Calculated properties

Compound  Space group  System  Functional  Remark  Result
ZnSn2O5  Cmcm  -  HSE06  -  theoretical smallest valence-to-conduction band separation at the same k-point 2.97 eV; theoretical E_gap with SO coupling 2.75 eV
tetragonal ZnGeN2 (112) surface  No. 115  -  r2SCAN  -  surface energy per unit area 1.83 J/m²
PbSnNb2S4  P-3m1  -  r2SCAN+rVV10  -  shear modulus G 28 GPa; modulus of elasticity 75 GPa
La2MgSiO6  R-3  -  DD-RSH-CAM with spin-orbit coupling  -  theoretical energy band gap 6.46 eV
half-Heusler TiPtGe  No. 216  H_i  r2SCAN  -  H-induced change in net cell magnetic moment (one atom added) 0.00 μB
cubic Fe3InN (310) surface  No. 221  -  r2SCAN  -  surface energy per unit area 1.28 J/m²
tetragonal ZnAu2SiS4  No. 112  -  HSE06  -  theoretical smallest valence-to-conduction band separation at the same k-point 3.79 eV
monoclinic Tl2Ti2O5  No. 12  -  r2SCAN  -  atomic volume 16.2 Å³ per atom
γ-MnSe  -  -  r2SCAN+rVV10  -  shear modulus G 13 GPa; modulus of elasticity 37 GPa
hexagonal La3Y2Ge3 (11-22) surface  No. 193  -  r2SCAN  -  surface energy per unit area 0.93 J/m²
chalcopyrite BeSiP2  -  -  r2SCAN+rVV10  -  ρ_calc 2.48 g/cc; formation energy ΔEcp relative to the most competing phases -153 meV/atom; cohesive energy of the solid 4.40 eV per atom
tetragonal HfPt5Be (001) surface  No. 123  -  r2SCAN  -  work function Φ 4.82 eV
MgBe2Al2N4  P-3m1  -  HSE06 with spin-orbit coupling where it matters, at 300 K  -  n-type DOS effective mass md* at the HSE06 level 1.85 m0
monoclinic ZnBeGe2N4  No. 7  -  r2SCAN  -  bulk modulus K 195 GPa
LaRhO3  Pnma  (100) surface  HSE06, as a correction to r2SCAN+rVV10  about 0.5 eV more on a face of like energy  HSE06-calculated ionization energy (IE) 5.28 eV; electron affinity χ of the lowest-energy surface calculated with HSE06 3.12 eV
orthorhombic LaPrNi8Ru2  No. 47  -  r2SCAN  4f moments left out  largest site-resolved magnetic moment 1.11 μB; magnetization 0.41 T; absolute value of the spin polarization at EF 41 %; FM stabilisation energy against the most favourable competing order 37 meV per magnetic atom
Sr2SnSiAs4  C2/c  -  r2SCAN  -  ρ_calc 4.67 g/cc; formation energy ΔEcp relative to the most competing phases 30 meV/atom; cohesive energy of the solid 3.62 eV per atom
monoclinic SrLaMgSbO6  No. 4  -  r2SCAN  -  atomic volume 12.7 Å³ per atom
tetragonal Mg2Ti2Ru (001) surface  No. 139  -  r2SCAN  -  work function Φ 3.02 eV
BiIn2SbS6  Pmn21  -  r2SCAN+rVV10  -  ΔHf -0.59 eV per atom
monoclinic NbIr3Ga2  No. 12  -  PBEsol  -  theoretical energy band gap 0.00 eV
Cs2SnF4  Pmmn  (011) surface  r2SCAN  -  semi-local DFT electron affinity (EA) 1.02 eV; VBM depth below vacuum (semi-local functional) 4.99 eV
rhombohedral NaYS2  No. 166  -  r2SCAN+rVV10  -  mh* along the lightest direction 0.98 m0; hole effective mass in the heaviest direction 1.74 m0; splitting between the spin-up and spin-down valence band maxima 0.00 eV; vertical energy spacing from the valence band edge to the next band below 0.00 eV
tetragonal Pt2FeAl (112) surface  No. 139  -  RPBE  on (112), next to Fe  dissociative adsorption barrier of gas-phase H2 (RPBE) 0.45 eV; ETS for H2 dissociation in RPBE 0.45 eV